Computed values

Crystal & Case & Theory & Remark & Result \\
\hline
2L GaSe in the parallel AbbA BccB structure & at -2% biaxial strain, sites lettered from the bottom, anions in capitals & HSE06 on r2SCAN+rVV10 geometries & not checked against measurements & valence band maximum with respect to the top-side vacuum level, at 0.17 of the Γ→K distance -6.110 eV; contribution of layer 1 from the bottom to the valence band maximum 49 %; contribution of layer 2 from the bottom to the valence band maximum 51 %; energy of the conduction band bottom at M with the top-side vacuum level set to zero -3.382 eV; layer-resolved CBM weight (layer 1, numbered bottom to top) 54 %; layer-resolved CBM weight (layer 2, numbered bottom to top) 46 % \\
bilayer of GaSe-type GaInTe2 (Te-Ga-In-Te from the bottom) in AbbA BccB stacking & sites lettered from the bottom, anions in capitals & LDA & not checked against measurements & valence band edge referenced to the upper vacuum level -5.205 eV; conduction band minimum relative to the top vacuum level -4.394 eV \\
a bilayer of H-MoSTe (Te-Mo-S from the bottom) on H-MoSTe (S-Mo-Te from the bottom) in AbA CbC stacking & sites lettered from the bottom, anions in capitals & HSE06 on r2SCAN+rVV10 geometries & not checked against measurements & valence-band maximum (VBM) at Γ vs. vacuum above the slab -6.314 eV; contribution of layer 1 from the bottom to the valence band maximum 50 %; contribution of layer 2 from the bottom to the valence band maximum 50 %; E_CBM at wave vector 0.59 × ΓK w.r.t. the vacuum above the top surface -4.879 eV; layer-resolved CBM weight (layer 1, numbered bottom to top) 50 %; layer-resolved CBM weight (layer 2, numbered bottom to top) 50 % \\
bilayer In₂S₃ in the α-In₂Se₃ structure with oppositely polarized layers (tetrahedral sides inward, AcBbA BcCaB stacking) & under a vertical pressure of 2 GPa, sites lettered from the bottom, anions in capitals & optB86b-vdW & not checked against measurements; a layer's own planes slip at some shifts, so it may keep its form only by symmetry & valence band edge referenced to the upper vacuum level -7.171 eV; conduction band minimum relative to the top vacuum level -6.227 eV \\
bilayer of WSiGeN4 (N-Ge-N-W-N-Si-N from the bottom) on WSiGeN4 (N-Si-N-W-N-Ge-N from the bottom) in AbBcBbA BcCaCcB stacking & sites lettered from the bottom, anions in capitals & rev-vdW-DF2 with spin-orbit coupling & not checked against measurements & valence-band maximum (VBM) at Γ vs. vacuum above the slab -5.063 eV; contribution of layer 1 from the bottom to the valence band maximum 66 %; contribution of layer 2 from the bottom to the valence band maximum 34 %; CBM at K vs. vacuum (top surface) -3.587 eV; layer-resolved CBM weight (layer 1, numbered bottom to top) 0.00 %; layer-resolved CBM weight (layer 2, numbered bottom to top) 100 % \\
an NbOI2-type monolayer of TaOBrI (Br above, I below) & relaxed from a polar start & HSE06 on r2SCAN+rVV10 geometries & not checked against measurements; it has no polar well & valence band maximum relative to the vacuum above (at X) -6.154 eV; CBM at Y vs. vacuum (top surface) -4.344 eV \\
an α-In2Se3-type monolayer of In2S2Se (S-In-Se-In-S from the bottom) & relaxed from a polar start, fourfold metal below and sixfold above & LDA & not checked against measurements; another form is lower than the polar one & valence band edge referenced to the upper vacuum level -6.750 eV; conduction band minimum relative to the top vacuum level -6.035 eV \\
bilayer of GaSe-type GaInS2 (S-Ga-In-S from the bottom) on GaSe-type GaInS2 (S-In-Ga-S from the bottom) in AbbA BccB stacking & sites lettered from the bottom, anions in capitals & rev-vdW-DF2 & not checked against measurements & valence band edge referenced to the upper vacuum level -6.442 eV; conduction band minimum relative to the top vacuum level -5.012 eV \\
6-layer MoS₂ film with layer sequence AbA BcB AbA BcB CaC AbA (anion sites in capitals, lettered from the bottom) & sites lettered from the bottom, anions in capitals & HSE06 on r2SCAN+rVV10 geometries & not checked against measurements & valence-band maximum (VBM) at Γ vs. vacuum above the slab -5.833 eV; contribution of layer 1 from the bottom to the valence band maximum 1 %; contribution of layer 2 from the bottom to the valence band maximum 6 %; contribution of layer 3 from the bottom to the valence band maximum 15 %; contribution of layer 4 from the bottom to the valence band maximum 31 %; contribution of layer 5 from the bottom to the valence band maximum 36 % \\
parallel bilayer of CdI2-type ZnBr2 on GaSe in AbbA CaB stacking & sites lettered from the bottom, anions in capitals, strained to a common lattice & LDA & not checked against measurements & valence band edge referenced to the upper vacuum level -5.863 eV; conduction band minimum relative to the top vacuum level -3.830 eV \\
bilayer of BiTeCl (Te-Bi-Cl from the bottom) on BiTeCl (Cl-Bi-Te from the bottom) in AcB AcB stacking & sites lettered from the bottom, anions in capitals & HSE06 on r2SCAN+rVV10 geometries & not checked against measurements & valence-band maximum (VBM) at Γ vs. vacuum above the slab -6.823 eV; contribution of layer 1 from the bottom to the valence band maximum 50 %; contribution of layer 2 from the bottom to the valence band maximum 50 %; Γ-point CB edge position vs. top vacuum level -4.990 eV; layer-resolved CBM weight (layer 1, numbered bottom to top) 50 %; layer-resolved CBM weight (layer 2, numbered bottom to top) 50 % \\
bilayer of GaSe-type GaInS2 (S-Ga-In-S from the bottom) on SnSe2 in AbC AccA stacking & sites lettered from the bottom, anions in capitals, strained to a common lattice & optB86b-vdW & not checked against measurements & valence band edge referenced to the upper vacuum level -6.235 eV; conduction band minimum relative to the top vacuum level -5.586 eV \\
SnSSe/PtSe₂ heterobilayer (top/bottom) in AbC/AcB stacking, upper layer S-Sn-Se bottom to top & sites lettered from the bottom, anions in capitals, strained to a common lattice & HSE06 on r2SCAN+rVV10 geometries & not checked against measurements & valence-band maximum (VBM) at Γ vs. vacuum above the slab -5.732 eV; contribution of layer 1 from the bottom to the valence band maximum 100 %; contribution of layer 2 from the bottom to the valence band maximum 0.00 %; energy of the conduction band bottom at M with the top-side vacuum level set to zero -4.871 eV; layer-resolved CBM weight (layer 1, numbered bottom to top) 2 %; layer-resolved CBM weight (layer 2, numbered bottom to top) 98 % \\
bilayer of α-In2Se3-type Al2Te3 (fourfold side down) in AbBcA CbBaC stacking & sites lettered from the bottom, anions in capitals & rev-vdW-DF2 with spin-orbit coupling & not checked against measurements; rough, as the gap is nearly or fully closed & valence-band maximum (VBM) at Γ vs. vacuum above the slab -5.638 eV; contribution of layer 1 from the bottom to the valence band maximum 0.00 %; contribution of layer 2 from the bottom to the valence band maximum 100 %; E_C − E_vac (vacuum above, CBM at k = Γ + 0.91(M − Γ)) -5.636 eV; layer-resolved CBM weight (layer 1, numbered bottom to top) 97 %; layer-resolved CBM weight (layer 2, numbered bottom to top) 3 % \\
heterobilayer of parallel GaSe-type AlSe stacked on PtSe₂ in the AbC AbbA configuration & sites lettered from the bottom, anions in capitals, strained to a common lattice & LDA & not checked against measurements & valence band edge referenced to the upper vacuum level -5.290 eV; conduction band minimum relative to the top vacuum level -4.201 eV \\
AbBcA BaCcB-stacked bilayer Ga₂Te₃ (α-In₂Se₃ structure) with the tetrahedral sides facing outward & sites lettered from the bottom, anions in capitals & r2SCAN+rVV10 & not checked against measurements; a layer's own planes slip at some shifts, so it may keep its form only by symmetry & VBM energy at 0.30 of the Γ→M path referenced to the vacuum level above -4.424 eV; contribution of layer 1 from the bottom to the valence band maximum 78 %; contribution of layer 2 from the bottom to the valence band maximum 22 %; E_C − E_vac (vacuum above, CBM at k = Γ + 0.91(M − Γ)) -4.178 eV; layer-resolved CBM weight (layer 1, numbered bottom to top) 30 %; layer-resolved CBM weight (layer 2, numbered bottom to top) 70 % \\